[r²SCAN+rVV10] free-standing (112̄0) film of hexagonal La₂O₃, space group P-3m1, 9 cation layers thick, hkl relative to a 3.9 Å × 3.9 Å × 6.1 Å cell, unpassivated (remark: this method missed its lab check): deviation of the cation interplanar spacing d_1,2 from its bulk value (planes indexed from the surface, averaged over the two film surfaces) = -5.3 %, deviation of the cation interplanar spacing d_2,3 from its bulk value (planes indexed from the surface, averaged over the two film surfaces) = 2.5 %, deviation of the cation interplanar spacing d_3,4 from its bulk value (planes indexed from the surface, averaged over the two film surfaces) = -0.3 %, deviation of the cation interplanar spacing d_4,5 from its bulk value (planes indexed from the surface, averaged over the two film surfaces) = 0.2 %